[r2SCAN] InGaZnO₄ (amorphous, low density, 4.75 g/cm³), O atom (bonded to 2 In and 1 Ga; to 3 In and 1 Ga without the defect; 3.37 Å from the defect) at an O vacancy (charge 0; the missing O was bonded to 2 In, 1 Ga and 1 Zn; nearest metals Zn at 1.8 Å, Ga at 1.9 Å, In at 2.6 Å, In at 2.6 Å and Ga at 3.3 Å) (remark: not checked against measurements; a learned potential made the glass; with the core hole its sign may differ): initial-state O 1s core-level binding energy shift relative to the O average in the defect-free film = -0.19 eV, initial-state O 1s core-level binding energy shift relative to the same atom in the defect-free structure = 0.06 eV